Calculated properties

| Crystal | Case | Method | Remark | Result |
|---|---|---|---|---|
| uncovered (111) face of palladium | Mo atom (in Cl4Mo; bonded to 4 Cl, and to 4 Pd of the surface) of the adsorbed product of the step MoCl5 → MoCl4* + Cl*, coverage 0.95 × 10¹⁴ cm⁻² | r2SCAN ΔSCF on r2SCAN+rVV10 geometries | its lab check passed, but had no case like this; may be in another magnetic state; its calibration, in a metal, may not carry over; the product may have lower forms; may include a change of magnetic state; less sure for a transition metal in a compound | core-level Mo 3d5/2 binding energy (from the Fermi level, calibrated to one measured line) 228.36 eV |
| fluorinated rutile SnO2(110), with 4.7 terminal F and 4.7 bridging F per nm² | Mo atom (in Cl2MoO2; bonded to 2 O and 2 Cl, and to 2 F of the surface) of reacted MoO2Cl2 (turned into Cl2FMoO2 (with F from the slab, on F and Sn)), coverage 0.78 per nm² | HSE06 ΔSCF on r2SCAN+rVV10 geometries | its lab check passed, but had no case like this; its calibration, in a metal, may not carry over; other products may be lower; functionals disagree widely; less sure for a transition metal in a compound | core-level Mo 3d5/2 binding energy (from the vacuum level of the adsorbate-free surface, calibrated to one measured line) 240.21 eV |